Simulation summary

Within transition-state theory on RPBE//r2SCAN+rVV10, the reaction N2H4 → NHNH2* + H* (dissociative adsorption) on bare (001) surface of monoclinic WO3 (1.08 nm² cell) (remark: r2SCAN+rVV10 missed its lab check on barriers; charge probably enters the slab's conduction band, so it's sensitive to the k-mesh and method) is found to have a log10 of the rate of crossing the barrier in s⁻¹ (from the gas at 1 Torr, per free site, 400 °C) of -1.8, a log10 of the rate constant of crossing the barrier in s⁻¹ (from the adsorbed state, 100 °C) of 1.2, a log10 of the rate constant of crossing the barrier in s⁻¹ (from the adsorbed state, 200 °C) of 3.7, a log10 of the rate constant of crossing the barrier in s⁻¹ (from the adsorbed state, 300 °C) of 5.3 and a log10 of the rate constant of crossing the barrier in s⁻¹ (from the adsorbed state, 400 °C) of 6.4.
Within r2SCAN+rVV10, one triplet O2 molecule in BSG dielectric containing four boron atoms per 15 silicon atoms (represented by Si30B8O72) (at one cell's bottleneck, in a ring of 6 Si, 2 B and 8 O atoms, centred 2.21 Å from the nearest atom of the undisturbed glass, closest contact O to O 2.47 Å, at the transition state) (remark: the glass is a bond-switching model; the search can miss sites where the gas takes an electron or reacts) is found to have a Bader charge of the molecule of -0.05 e, a share of the free molecule's spin that stays on it of 0.98, a bond length in the molecule of 1.224 Å, a largest displacement of an atom of the glass of 0.54 Å and a strain energy of the glass of 0.31 eV.
Within r2SCAN+rVV10//rev-vdW-DF2, a layer of adsorbed C5H7O2 on an Ir(100) slab (1.19 nm² cell, acac: acetylacetonate) (remark: not checked against measurements) is found to have a mean formation energy per adsorbate (0.8 per nm², against CH4(g), H2O(g) and H2(g)) of 3.88 eV, a mean formation energy per adsorbate (1.7 per nm², against CH4(g), H2O(g) and H2(g)) of 3.74 eV, a mean formation energy per adsorbate (2.5 per nm², against CH4(g), H2O(g) and H2(g)) of 4.25 eV, a mean formation energy per adsorbate (3.4 per nm², against CH4(g), H2O(g) and H2(g)) of 4.59 eV and a mean formation energy per adsorbate (5.0 per nm², against CH4(g), H2O(g) and H2(g)) of 5.57 eV.
The 13 non-hydroxyl O atoms (those within 4 Å of the defect) at interstitial H (charge -1; as a hydroxyl; nearest metals Zn at 2.4 Å, Zn at 2.6 Å, Zn at 2.7 Å, Zn at 2.9 Å and Zn at 3.0 Å) in non-crystalline In-Zn oxide of metal composition In:Zn = 1:5 was studied in DFT-r2SCAN (remark: not checked against measurements; a learned potential made the glass; it may ionize in a larger cell; metals trap two of the electrons, and in HSE06 such forms are almost never as stable as charge +1; without the cell's charged background, about 0.2 eV higher per unit of positive charge), where its mean initial-state O 1s binding-energy shift (relative to the same atoms without the defect) equals -0.05 eV.